{"compound": "O vacancy at the 180° domain wall on (010) in polar orthorhombic (Pca2₁) Hf0.5Zr0.5O2", "system": "with the tetragonal pattern reversed and the polar layers in register, which is locally Pbca, cations ordered in planes that alternate along c, at +1% biaxial strain across the polar axis, charge 0, defect at (0.25, 0.75, 0.25) of the non-polar parent's cell, 3-fold O site, one defect per 53 Å² of wall", "method": "r2SCAN+rVV10", "remark": "not checked against measurements", "trapping energy of the defect at the domain wall, positive if attractive [eV]": 0.012, "abs(ΔE) between the two domains [eV]": 0.000}
{"compound": "TiN(111), with a full layer of NH in the places of the next N", "system": "reaction N-H* + HfCl4 → N-HfCl3* + HCl, 0.93 nm² cell", "method": "RPBE//r2SCAN+rVV10", "remark": "not checked against measurements", "reaction energy to the adsorbed products, relative to the separated reactants [eV]": 0.01, "ΔE_rxn (separated reactants → separated products) [eV]": 0.05, "E_des of the gaseous product [eV]": 0.05}
{"compound": "low-density a-InGaZnO4 model with ρ = 5.24 g·cm⁻³", "system": "O atom (bonded to 1 In, 1 Ga and 2 Zn; 2.87 Å from the defect) at an O vacancy (charge +2; the missing O was bonded to 2 In and 2 Zn; nearest metals In at 2.4 Å, Zn at 2.4 Å, Zn at 2.5 Å, In at 2.7 Å and Ga at 3.4 Å)", "method": "HSE06 on r2SCAN geometries", "remark": "such values missed their lab check; a learned potential made the glass", "C_Q(¹⁷O) [MHz]": 3.10}
{"compound": "decomposition of the ZnF adsorbate to Zn and F adatoms on iridium (111)", "method": "RPBE//rev-vdW-DF2", "E_a from the adsorbed reactant [eV]": 1.03}
{"compound": "wurtzite ZnO", "space_group": "P63mc", "system": "interstitial Cl", "method": "r2SCAN", "net atomic charge of Cl from Bader analysis, defect charge state +1 [e]": 0.08, "net atomic charge of Cl from Bader analysis, defect charge state 0 [e]": -0.50, "net atomic charge of Cl from Bader analysis, defect charge state -1 [e]": -0.67}
{"compound": "bare NiAl (110) substrate", "system": "B atom (bonded to 3 Cl, and to Ni of the surface) of intact adsorbed BCl3, coverage 1.08 × 10¹⁴ cm⁻²", "method": "r2SCAN on r2SCAN+rVV10 geometries", "initial-state Bader charge of B (no core hole) [e]": 1.30, "q_Bader(B) with the core hole (hole charge included) [e]": 0.17, "adsorbate's uptake of Bader electrons in response to core ionisation (overstates the charge transfer)": 0.92}
{"compound": "amorphous In-Ga-Zn-O (In:Ga:Zn = 5:1:3)", "system": "In atom (bonded to 5 O; to 6 O without the defect; 2.60 Å from the defect) at an O vacancy (charge +2; the missing O was bonded to 3 In and 1 Zn; nearest metals In at 2.3 Å, In at 2.3 Å, Zn at 2.6 Å, In at 2.6 Å and In at 3.7 Å)", "method": "LAK on r2SCAN geometries", "remark": "such values missed their lab check, which had only other elements; a learned potential made the glass", "C_Q(¹¹⁵In) [MHz]": 193}
{"compound": "OH-terminated a-WO3 (4.1 OH/nm²) as a model for tungsten native oxide", "system": "tetrakis(dimethylamido)hafnium adsorbed on a full inhibitor layer of acetic acid (bound by AcOH + OH* → C2H3O2* + H2O; 3.4 per nm²), less one molecule per cell,, surface cell area 1.46 nm²", "method": "r2SCAN+rVV10", "remark": "not checked against measurements; one patch of a glass that a learned potential made", "molecular ΔE_ads (negative for binding) [eV]": -1.60}
{"compound": "the reaction SiHI3* → SiHI2* + I* on Si-terminated Mo3Si(110)", "method": "harmonic transition-state theory on RPBE//rev-vdW-DF2", "remark": "it probably has a faster way to split", "log10 k_f(200 °C) in s⁻¹": 11.1, "log10 k_f(300 °C) in s⁻¹": 11.3, "log10 k_f(400 °C) in s⁻¹": 11.5, "log10(k_rev/s⁻¹) at 300 °C, per site at unit coverages": 6.0, "log10 of the reactive sticking coefficient at 300 °C": -0.4}
{"compound": "reaction 2/3 Ru3(CO)12(g) + Si3H8(g) → Ru2Si3(s) + 8 CO(g) + 4 H2(g)", "method": "RPBE//rev-vdW-DF2", "remark": "this method missed its lab check, putting depositions too far uphill", "reaction energy (electronic) [eV]": 2.31, "ΔG_rxn (200 °C, each gas at 1 bar) [eV]": -4.72, "ΔG_rxn (300 °C, each gas at 1 bar) [eV]": -6.04, "ΔG_rxn (400 °C, each gas at 1 bar) [eV]": -7.35}
{"compound": "alpha-quartz silica", "system": "carbon dopant on an oxygen site complexed with a tin dopant on a silicon site, defect charge -1, C1 point symmetry", "method": "r2SCAN", "length of the defect's C-Si bond [Å]": 1.783, "total spin magnetic moment [μ_B]": 1}
{"compound": "CH4* on NiSi(010) (Ni/Si termination, cell with b < a < c)", "method": "r2SCAN+rVV10//rev-vdW-DF2", "remark": "the same calculation in rev-vdW-DF2 missed its lab check", "E_ad (negative = bound) [eV]": -0.15}
{"compound": "TiSi2 (titanium disilicide)", "space_group": "Fddd", "system": "B at a vacancy trap on the Si sublattice, B with 3 Si and 3 Ti neighbors, incl. Si vacancy formation, μ_B from B2H6 with H2 as product, μ_Si from pure Si", "method": "r2SCAN", "remark": "not checked against measurements", "solution energy without ZPE correction [eV]": 1.92, "solution energy E_sol including zero-point energy [eV]": 1.56}
{"compound": "H interstitial defect near the Al2O3–GaN(0001) interface", "system": "interface 2: amorphous Al2O3 on the (000-1) N-terminated face of GaN, site 2.0 Å into the Al2O3, bonded to 1 O at q = +1, to 2 Al at q = -1", "method": "HISS", "remark": "one site in one model; a metastable level in HSE06; its depth differs with its charge; the same calculation in HSE06 missed its lab check", "Fermi level position above the GaN VBM where the stable charge state changes between 0 and -1 [eV]": 1.44}
{"compound": "amorphous In-Ga-Zn-O (In:Ga:Zn = 2:2:1)", "system": "O atom (bonded to 3 Ga at 1.79 to 2.08 Å), no defects, quench #4", "method": "r2SCAN with semicore states", "remark": "such values missed their lab check; a learned potential made the glass", "C_Q(¹⁷O) [MHz]": 4.39}
{"compound": "gaseous AlMe3(NH3)", "system": "name: amminetrimethylaluminium", "method": "ωB97M-V//ωB97X-D3(BJ)", "remark": "not checked against measurements", "vertical ionization energy [eV]": 8.97, "IE_ad [eV]": 8.00}
{"compound": "the fourth transition state in the aqueous cleavage of the Si-N bond of Si(NH2)2(OH)-NHSiH3 (a cluster model of silicon nitride) by HCl", "system": "3 further explicit waters, etchant at 1 mol/L, its parts already together, associative path; at this point: Si-N breaks and Si-Cl breaks", "method": "ωB97M-V/SMD//B3LYP-D4", "Wiberg index of the scissile Si–N bond to the leaving group": 0.17, "partial charge on the central Si from IAO population analysis [e]": 1.69, "IAO charge on the leaving N [e]": -0.98}
{"compound": "H2_ads → 2 H_ads on MoSi2(112) (tetragonal, Si-terminated, H precoverage 9.7 nm⁻²)", "system": "supercell area of 1.24 nm²", "method": "r2SCAN+rVV10//rev-vdW-DF2", "remark": "not checked against measurements; the surface itself rearranges", "ΔE of reaction with adsorbates at infinite separation [eV]": -0.04}
{"compound": "the gas-phase dissociative ionization e⁻ + YCl3(SMe2) → YCl2(SMe2)⁺ + Cl + 2 e⁻", "method": "r2SCAN-D4//ωB97X-D3(BJ)", "remark": "not checked against measurements", "thermochemical threshold at 0 K [eV]": 11.08}
{"compound": "amorphous In-Ga-Zn-O (In:Ga:Zn = 10:1:1)", "system": "In atom (bonded to 6 O; 2.99 Å from the defect) at an O vacancy holding two H (charge 0; as two H on metals; the missing O was bonded to 3 In; nearest metals In at 1.7 Å, In at 2.3 Å, In at 2.3 Å, In at 3.1 Å and In at 3.6 Å)", "method": "r2SCAN", "remark": "not checked against measurements; a learned potential made the glass; with the core hole its sign may differ", "initial-state In 1s core-level binding energy shift relative to the In average in the defect-free film [eV]": 0.25, "initial-state ΔBE(In 1s) vs. the same atom without the defect [eV]": 0.14}
{"compound": "amorphous In-Ga-Zn-O (In:Ga:Zn = 1:1:4)", "system": "Zn atom (neighbours O at 1.88, 2.01 and 2.02 Å; H at 1.63 Å; nearest metal Zn at 2.72 Å; 1.63 Å from the defect) at an O vacancy holding one H (charge -1; as H on metal; the missing O was bonded to 1 Ga and 2 Zn; nearest metals Zn at 1.6 Å, Zn at 1.7 Å, Zn at 2.1 Å, Zn at 2.2 Å and Zn at 3.3 Å)", "method": "r2SCAN", "remark": "not checked against measurements; a learned potential made the glass; it may ionize in a larger cell; metals trap two of the electrons, and in HSE06 such forms are almost never as stable as charge +1; includes a lasting rearrangement of the glass; without the cell's charged background, about 0.2 eV higher per unit of positive charge; with the core hole its sign may differ", "initial-state Zn 1s core-level binding energy shift relative to the Zn average in the defect-free film [eV]": 0.49, "initial-state ΔBE(Zn 1s) vs. the same atom without the defect [eV]": 0.58}
{"compound": "breaking of the silicon–silicon bond in SiH(GeH3)2-SiH3 (a molecular model of SiGe) by the OH⁻ ion in water", "system": "explicit solvation by 3 further H2O, 1 mol dm⁻³ etchant, by an associative mechanism", "method": "LC-ωPBE-D3(BJ)/SMD//B3LYP-D4", "remark": "this method missed its lab check; in ωB97M-V/SMD it lies below a neighboring minimum, so is no barrier from that side", "Gibbs energy ΔG of transition state 3 (hydrogen transfer step) with respect to infinitely separated reactants at 25 °C [kJ/mol]": 60.8}
{"compound": "porous organosilicate glass (SiCOH) with two methyl groups to three Si (modelled as Si27C18O45H54)", "system": "reaction Si-O + HBr → Si-Br + H-O of one molecule with one Si-O bond, at one 1.62 Å bond picked as typical, with the attacked Si bonded to 3 O and 1 C, and the leaving O to 2 Si at an angle of 141° to the bond", "method": "r2SCAN+rVV10", "remark": "the glass is a bond-switching model; rough, as the saddle's unstable mode wasn't resolved", "ΔZPE‡ relative to the separated gas molecule and glass host [eV]": 0.12}
{"compound": "gas-phase electron-impact dissociative ionization BHI + e⁻ → I⁺ + BH + 2e⁻", "method": "B2GP-PLYP-D3(BJ)//ωB97X-D3(BJ)", "remark": "not checked against measurements", "thermochemical threshold at 0 K [eV]": 13.16}
{"compound": "chlorine at the Σ13 (510)[001] symmetric tilt boundary of face-centered cubic Cu", "system": "Cu substitutional site, 1.5 Å off the boundary plane, 1 solute/0.98 nm²", "method": "r2SCAN", "remark": "this method missed its lab check; the solute relaxes over 1 Å off that site", "solute binding energy relative to a substitutional site in bulk Cu, negative if bound [eV]": -1.09}
{"compound": "beta-silicon nitride", "system": "titanium dopant on a silicon site complexed with a vacancy on the nitrogen sublattice, charge -1, on the N site with 3 Si at 1.73 Å, atom: Ti with 3 N at 1.96 to 2.08 Å and 1 Si at 2.51 Å, part of the defect", "method": "r2SCAN ΔSCF", "remark": "such values missed their lab check, which had only other elements", "Ti 2p BE shift referenced to the titanium-on-silicon defect with charge 0 [eV]": -1.85, "initial-state contribution to the Ti 2p core-level shift relative to substitutional Ti on the Si site in charge state 0 [eV]": -1.38, "final-state contribution to the Ti 2p core-level shift relative to Ti on the Si site in charge state 0 [eV]": -0.47}
{"compound": "gas-phase reaction Be(NMe2)2 → Be(NMe2) + NMe2", "method": "ωB97M-V//PBE0-D3(BJ)", "remark": "not checked against measurements", "bond-breaking enthalpy at 298 K [kJ/mol]": 435.5, "ΔG_r at 298 K and 1 bar [kJ/mol]": 380, "ΔG_r at 500 K and 1 bar [kJ/mol]": 340, "ΔG_r at 700 K and 1 bar [kJ/mol]": 301}
{"compound": "gaseous GeI", "system": "name: iodogermylidyne radical", "method": "ωB97M-V//ωB97X-D3(BJ)", "remark": "not checked against measurements; probably a little low, as the bonds to iodine come out too short", "vertical electron affinity [eV]": 1.26, "anion vertical detachment energy [eV]": 1.55}
{"compound": "elementary step SiHF* + * → SiH* + F* on Mo(110)", "method": "rev-vdW-DF2", "remark": "this method missed its lab check", "E_a from the adsorbed reactant [eV]": 0.92}
{"compound": "the gas-phase dissociative ionization e⁻ + AlBr3(C2H4) → AlBr3 + C2H4⁺ + 2 e⁻", "method": "PBE0-D3(BJ)//ωB97X-D3(BJ)", "remark": "not checked against measurements", "thermochemical threshold at 0 K [eV]": 10.79}
{"compound": "orthorhombic Pca2_1 ZrO2 doped with Ge on 6.25% of the cation sites, with uncompensated vacancies on 3.12% of the O sites", "system": "fully relaxed (zero stress), one Zr30Ge2O62 SQS realization, single ferroelectric domain, Voigt axes 1 ∥ long lattice vector and 3 ∥ P counted from fluorite", "method": "HSE06", "remark": "not checked against measurements", "piezoelectric coefficient e31 [C/m²]": -1.96, "piezoelectric coefficient e32 [C/m²]": -1.78, "piezoelectric coefficient e15 [C/m²]": -0.39, "piezoelectric coefficient e24 [C/m²]": 0.56}
{"compound": "amorphous In-Ga-Zn-O (In:Ga:Zn = 3:1:1)", "system": "In atom (bonded to 6 O at 2.12 to 2.35 Å), no defects, quench #2", "method": "LAK on r2SCAN geometries", "remark": "such values missed their lab check, which had only other elements; a learned potential made the glass", "C_Q(¹¹⁵In) [MHz]": 162}